Computed values

InGaZnO₄ (amorphous, quench rate = 3 K/ps), O atom (bonded to 1 In, 1 Ga and 1 Zn; 3.34 Å from the defect) at interstitial H (charge -1; as H on metal; nearest metals Zn at 1.8 Å, In at 2.0 Å, In at 2.4 Å, Ga at 2.7 Å and Ga at 2.7 Å) | LAK on r2SCAN geometries (remark: such values missed their lab check; a learned potential made the glass; usually not the lowest form at this charge) | quadrupole coupling C_Q of ¹⁷O: 4.26 MHz